Computed values

Compound & Theory & Remark & W$_{sep}$ [J m⁻²] \\
\hline
tetragonal Hf$_3$Te$_2$(001)/trigonal Ag$_2$BaS$_2$(0001) & r²SCAN+rVV10 & this method failed a lab check: work of separation & 0.547 \\